## Ti4C2As (space group Cmcm)
r²SCAN results
average QTAIM atomic volume of Ti: 9.9 Å3
average QTAIM atomic volume of C: 13.8 Å3
average QTAIM atomic volume of As: 22.8 Å3

## LaRhPtIn2 intermetallic (space group P4/nmm)
r²SCAN results
average QTAIM atomic volume of La: 23.2 Å3
average QTAIM atomic volume of Rh: 22.1 Å3
average QTAIM atomic volume of Pt: 28.3 Å3
average QTAIM atomic volume of In: 19.3 Å3

## Pd6GaAl intermetallic (space group P4/mmm)
r²SCAN results
average QTAIM atomic volume of Pd: 16.3 Å3
average QTAIM atomic volume of Ga: 12.0 Å3
average QTAIM atomic volume of Al: 7.0 Å3

## SrCa5Mg3 intermetallic (space group P63/mcm)
r²SCAN results
average QTAIM atomic volume of Sr: 27.2 Å3
average QTAIM atomic volume of Ca: 21.4 Å3
average QTAIM atomic volume of Mg: 65.0 Å3

## MgTa5Ir6 (space group Immm)
r²SCAN results
average QTAIM atomic volume of Mg: 4.6 Å3
average QTAIM atomic volume of Ta: 12.7 Å3
average QTAIM atomic volume of Ir: 20.0 Å3

## Hf3Zn (space group Pm-3m)
r²SCAN results
average QTAIM atomic volume of Hf: 19.4 Å3
average QTAIM atomic volume of Zn: 20.8 Å3

## cesium thallium uranium selenide (Cs3TlU2Se6) (space group C2/m)
r2SCAN+rVV10 results
average QTAIM atomic volume of Cs: 38.8 Å3
average QTAIM atomic volume of Tl: 32.2 Å3
average QTAIM atomic volume of U: 21.6 Å3
average QTAIM atomic volume of Se: 37.3 Å3

## Ge3Si (space group P-4m2)
r²SCAN results
average QTAIM atomic volume of Ge: 22.8 Å3
average QTAIM atomic volume of Si: 19.7 Å3

## rubidium potassium lithium iodide (RbKLiI3) (space group C2/m)
r2SCAN+rVV10 results
average QTAIM atomic volume of Rb: 29.9 Å3
average QTAIM atomic volume of K: 23.3 Å3
average QTAIM atomic volume of Li: 4.8 Å3
average QTAIM atomic volume of I: 59.4 Å3

## Heusler YbPd2Sn
r²SCAN results
average QTAIM atomic volume of Yb: 14.2 Å3
average QTAIM atomic volume of Pd: 20.4 Å3
average QTAIM atomic volume of Sn: 20.8 Å3

## C12H14Cl2N2Pd (space group P-1)
r2SCAN+rVV10 results
average QTAIM atomic volume of N: 11.7 Å3
average QTAIM atomic volume of H: 6.2 Å3
average QTAIM atomic volume of Pd: 18.9 Å3
average QTAIM atomic volume of C: 10.1 Å3
average QTAIM atomic volume of Cl: 30.9 Å3

## alpha-cristobalite germanium oxide
r²SCAN results
average QTAIM atomic volume of Ge: 7.8 Å3
average QTAIM atomic volume of O: 18.1 Å3

## rubidium sodium neptunium oxide (RbNa2Np2O7) (space group P-1)
r2SCAN+U results
average QTAIM atomic volume of Rb: 22.3 Å3
average QTAIM atomic volume of Na: 8.3 Å3
average QTAIM atomic volume of Np: 14.9 Å3
average QTAIM atomic volume of O: 16.3 Å3

## Ba2Zn5Al3 intermetallic (space group P-4m2)
r²SCAN results
average QTAIM atomic volume of Ba: 26.6 Å3
average QTAIM atomic volume of Zn: 21.2 Å3
average QTAIM atomic volume of Al: 21.9 Å3

## Cs3SbBr7 (space group P4/mbm)
r2SCAN+rVV10 results
average QTAIM atomic volume of Cs: 40.7 Å3
average QTAIM atomic volume of Sb: 17.4 Å3
average QTAIM atomic volume of Br: 41.1 Å3

## Sc5AsSe4 (space group Immm)
r²SCAN results
average QTAIM atomic volume of Sc: 11.4 Å3
average QTAIM atomic volume of As: 30.0 Å3
average QTAIM atomic volume of Se: 29.2 Å3